{"compound": "orthorhombic GePdPtSi", "space_group": "Pmn2₁", "method": "LDA", "N(E) within ~0.2 eV of EF [states/eV per atom]": 0.247}
{"compound": "tetragonal MoNb₂W₂", "space_group": "I4/mmm", "system": "+4.5% equibiaxial strain in (001), other strain components zero", "method": "LDA", "N(E) within ~0.2 eV of EF [states/eV per atom]": 0.598, "E_strained − E_unstrained [meV atom⁻¹]": 112.9, "half-trace of the in-plane stress tensor (compression negative) [GPa]": 23.00}
{"compound": "hexagonal Ag₂PbSi", "space_group": "P6₃/mmc", "method": "revPBE", "N(E) within ~0.2 eV of EF [states/eV per atom]": 0.332}
{"compound": "trigonal N₄Ti₃W", "space_group": "P3̄m1", "method": "PBEsol", "N(E) within ~0.2 eV of EF [states/eV per atom]": 0.402}
{"compound": "hexagonal MoS₄Ti", "space_group": "P6̄m2", "system": "+3% equibiaxial strain in (0001), other strain components zero", "method": "r2SCAN+rVV10", "remark": "doubtful", "N(E) within ~0.2 eV of EF [states/eV per atom]": 0.193}
{"compound": "WS3", "space_group": "Pm-3m", "method": "r2SCAN", "N(E) within ~0.2 eV of EF [states/eV per atom]": 0.623, "Fermi velocity averaged over the Fermi surface [10⁵ m/s]": 5.270}
{"compound": "tetragonal PtBi₂ (platinum dibismuthide)", "space_group": "I4/mmm", "system": "biaxial ε∥ = +1%, (001) plane", "method": "LDA", "N(E) within ~0.2 eV of EF [states/eV per atom]": 0.447}
{"compound": "hexagonal MoN₂Zr", "space_group": "P6̄m2", "system": "biaxial ε∥ = +0.5%, (0001) plane", "method": "PBE", "N(E) within ~0.2 eV of EF [states/eV per atom]": 0.537, "Fermi velocity averaged over the Fermi surface [10⁵ m/s]": 2.714}
{"compound": "tetragonal ordered Hf₀.₅Ti₀.₅N", "space_group": "P4/mmm", "method": "LDA", "N(E) within ~0.2 eV of EF [states/eV per atom]": 0.382, "Fermi velocity averaged over the Fermi surface [10⁵ m/s]": 7.778, "polycrystalline shear modulus in the Voigt-Reuss-Hill approximation [GPa]": 191.1, "Hill-averaged Young's modulus [GPa]": 475.0, "single-crystal elastic constant C11 [GPa]": 554.5, "single-crystal elastic constant C12 [GPa]": 253.7}
{"compound": "1T-TiTe2", "space_group": "P-3m1", "method": "PBE+D3(BJ)", "N(E) within ~0.2 eV of EF [states/eV per atom]": 0.472, "Fermi velocity averaged over the Fermi surface [10⁵ m/s]": 4.565}
{"compound": "cubic O₃PbRu", "space_group": "Pm3̄m", "method": "r2SCAN", "N(E) within ~0.2 eV of EF [states/eV per atom]": 0.275, "spin polarization P close to the Fermi level [%]": -52.61, "largest single-site spin moment (m_max) [μ_B]": 1.172}
{"compound": "orthorhombic GeIrPtSi", "space_group": "Pmn2₁", "method": "LAK", "N(E) within ~0.2 eV of EF [states/eV per atom]": 0.126}